Calculated properties

ScZr4N4 (space group I4/m, tetragonal), Y-for-Sc substitution, substituted fraction x = 1/4 / HSE06 / density of states within about 0.4 eV of the Fermi level 0.286 states/eV per atom
RuCo3Ni3Zn (space group Fmm2, orthorhombic) / r2SCAN / calculated band gap 0.00 eV
AgCu (space group R-3m, rhombohedral) / PBEsol / volume 14.2 Å³ per atom
Mg2AlGaTe2Se3 (space group C2/m, monoclinic) / r2SCAN+D3(BJ) / energy of mixing from Mg2Ga2Te2Se3 and Mg2Al2Te2Se3 in the P-3m1 structure -0.172 meV/atom
Fe2CoPt3(001) surface (space group P2/m, monoclinic), d_slab = 13.0 Å / HISS / magnetic moment 1.66 μB per atom
AgAlSnSe4 (space group Imma, orthorhombic), Hg-for-Al substitution, substituted fraction x = 1/4 / r2SCAN / substitution energy 2.72 eV
Bi5SbSe3Te6 (space group Cm, monoclinic), two-dimensional crystal, thickness 1 layer / r2SCAN+D4 (remark: doubtful) / electron affinity 4.63 eV
vanadium diboride (space group P-3m1, trigonal), Te-for-B substitution, substituted fraction x = 1/36 / PBEsol+DMFT / largest lasting moment of a d shell in the paramagnet 0.264 μB / largest instantaneous moment of a d shell 1.821 μB